r²SCAN run on Ni3Ru3Sc2C2 (space group #115), -1% biaxial strain in the (001) plane finished: density of states within about 0.2 eV of the Fermi energy = 0.608 states/eV per atom, ΔE vs. the undeformed cell = 3.088 meV per atom, average in-plane stress (tensile positive) = -4.073 GPa